First-principles data

We ran PBE+U on Li2MnO2 (space group P-3m1) (+0.5% uniaxial strain along [0001]) and found that its maximum site-projected spin moment is 4.538 Bohr magnetons.

When R8 Ge is calculated with PBEsol, the ρ is 5.858 g/cc, the average nearest-neighbor distance is 2.485 Å, the length of lattice vector a is 9.864 Å, the lattice parameter c is 5.864 Å and the minimum distance from Ge to any other atom is 2.485 Å. Experiment gives Ge (diamond, Fd-3m) a density of 5.36 g/cm³ (293 K).

We ran PBEsol on ZnCd<sub>5</sub>S<sub>2</sub>Se<sub>4</sub> (space group P3m1) and found that its length of lattice vector a is 4.186 Å, its lattice parameter c is 20.63 Å, its ρ is 5.344 g/cc and its average nearest-neighbor distance is 2.541 Å.

We ran PBEsol on a sheet of In2SSeTe (remark: doubtful) and found that its work function is 5.69 eV.

When Ga<sub>5</sub>InN<sub>4</sub>As<sub>2</sub> (space group Cm) (ε_[010] = +3%, uniaxial) is calculated with PBEsol, the length of lattice vector a is 12.92 Å, the b is 3.602 Å, the lattice parameter c is 8.287 Å, the ρ is 5.998 g/cc, the average nearest-neighbor distance is 2.061 Å and the distance from gallium to the closest atom in its first coordination shell is 1.932 Å.

We ran PBEsol on PtNiSi2 (space group P21/m) (Pm order with 50% unlike pairs) and found that its electronic DOS in a window of about ±0.4 eV centered on the Fermi energy is 0.320 states/eV per atom.

When AlInB<sub>2</sub>P<sub>4</sub> (space group R3m) is calculated with PET-MAD-S 1.6 (machine-learned potential), the shear modulus (VRH average) is 54.09 GPa, the VRH-averaged elastic modulus E is 136.9 GPa, the C11 is 160.4 GPa, the C12 is 42.69 GPa, the C13 is 61.67 GPa and the C33 is 251.6 GPa.

We ran WC on Ag<sub>2</sub>Te (space group I4/mmm) (remark: doubtful: it includes the strain energy of another functional's geometry) and found that its relative energy vs. the P21/c polymorph is 72.15 meV per atom.

We ran PBE on ZrSi<sub>5</sub>N<sub>8</sub> (space group Pm) and found that its average volume per atom is 11.7 Å^3/atom.

When SnNiAg<sub>2</sub> (space group P4/nmm) is calculated with r²SCAN, the average volume per atom is 16.6 Å^3/atom.

We ran HSE06@PBE on GeSiO4 (space group P2) (on the lattice of SnSiO4) and found that its calculated electronic band gap is 5.62 eV.

We ran PBE+D4 on rock salt CdTe (space group Fm-3m) and found that its formation energy from the elements is -0.30 eV/atom. In experiments on CdTe (F-43m), the formation enthalpy is -24.3 kcal/mol (298 K).

When MnP-type PtSi (external pressure of 12 GPa) is calculated with PET-MAD-S 1.6 (machine-learned potential) (remark: without LO-TO splitting), the highest Γ-point phonon frequency is 421 1/cm.

We ran optB88-vdW on CuSnO2 (space group P4mm) (-0.5% biaxial strain in the (001) plane) and found that its calculated electronic band gap is 0.00 eV.

When ZrHfPb<sub>2</sub>O<sub>6</sub> (space group P4/mmm) (in the unit cell of Pb<sub>2</sub>HfTiO<sub>6</sub>) is calculated with PBEsol, the calculated electronic band gap is 2.34 eV.

We ran PBE on In<sub>3</sub>Ag<sub>3</sub>Sb<sub>2</sub> (space group Pmm2) and found that its average volume per atom is 26.5 Å^3/atom.

When MgTiO3 (space group R-3c) (at 12 GPa) is calculated with vdW-DF-cx, the calculated E<sub>g</sub> (direct) is 2.467 eV. Experimentally, MgTiO3 (geikielite, R-3) at ambient pressure has a band gap of 3.7 eV.

We ran PBE on Nb2WMoO8 (space group C2/m) and found that its average volume per atom is 11.6 Å^3/atom.

When Sb2S3 (space group R-3m) is calculated with PET-OMAD-S+D3(BJ) (machine-learned potential), the C44 is 33.23 GPa and the Poisson's ratio (Hill) is 0.294.

When MoWS<sub>4</sub> (space group C2/m) (external pressure of 3 GPa) is calculated with PBE+D3(BJ), the average volume per atom is 16.6 Å^3/atom.

We ran PBEsol on ScInO3 (space group R3c) (+0.5% biaxial strain in the (10-10) plane) and found that its average volume per atom is 12.2 Å^3/atom.

When CrNaO<sub>2</sub> (space group C2/m) is calculated with AM05, the maximum site-projected spin moment is 2.725 Bohr magnetons.

We ran GFN1-xTB (tight binding) on Sn<sub>7</sub>Si<sub>5</sub> (space group P3m1) and found that its average volume per atom is 28.6 Å^3/atom.

When Al<sub>2</sub>RuBiO<sub>6</sub> (space group R3) is calculated with AM05, the magnetic moment per atom is 0.10 Bohr magnetons per atom.